| compound | space group | theory | remark | energy of mixing from AgZnVO4 and AgZnVS4 in the I-4 structure [meV/atom] |
|---|---|---|---|---|
| AgZnVS2O2 | C2 | BLYP | doubtful: it includes the strain energy of another functional's geometry | -9.832 |